1. SrPd2Sn2 (space group C2/m): r2SCAN mean distance from the Sr site to its 18 nearest neighbours 3.640 Å